r²SCAN+rVV10 run on a-SiO₂ with a surface OH coverage of 4.1 per nm², reaction SiMe2(nBu)(NMe2) → SiC8H21N(H)* (in which the surface's O-H bond parts, with what it took from the surface in brackets; SiMe2(nBu)(NMe2) = butyl(dimethylamino)dimethylsilane), 1.45 nm² cell (remark: one patch of a glass that a learned potential made; the saddle may be that of another motion; the slab has a lower form) finished: N–H separation at the saddle point for the bond that forms = 2.51 Å, O–H separation at the saddle point for the bond that breaks = 0.97 Å, lower limit on the imaginary-mode wavenumber at the TS = 140 cm^-1
r²SCAN+rVV10 run on clean (0001) facet of β-Si₃N₄, etch step *NH2 + *NH → *N + NH3(g) (NH3 forming from NH2 and a neighbouring NH; once the site has reacted with 3 HCl), 1.50 nm² cell (remark: the surface is metastable, as it has a lower form) finished: interatomic N-H distance in the activated complex (bond made by the reaction) = 1.72 Å, interatomic N-H distance in the activated complex (bond cleaved by the reaction) = 1.12 Å, N-Si distance at the transition state, a bond that the reaction breaks, shorter of two = 1.77 Å, r‡(N-Si), longer of two cleaved bonds = 2.90 Å, lower bound on the imaginary-mode wavenumber of the transition state = 834 cm^-1
r²SCAN+rVV10 run on (101̄0)-oriented AlN functionalized with a single NH₂ at every surface Al site and a single H at every surface N site, reaction N-AlMeCl* + NH2 → N-AlCl(CH2)* + NH3 (hydrogen abstraction by a radical; following N-H* + AlMe2Cl → N-AlMeCl* + CH4; the grafted Al is bonded to one N and one NH2 of the surface), 0.93 nm² cell finished: saddle-point distance R(N···H) of the bond formed in the reaction = 1.36 Å, saddle-point distance R(C···H) of the bond broken in the reaction = 1.25 Å, imaginary wavenumber of the transition state (lower limit) = 1119 cm^-1
r²SCAN+rVV10 run on bare molybdenum(110), reaction benzotriazole → C6H4N3* + H* (by N-H scission), 1.12 nm² cell finished: N–H separation at the saddle point for the bond that breaks = 1.38 Å, lower limit on the imaginary-mode wavenumber at the TS = 1477 cm^-1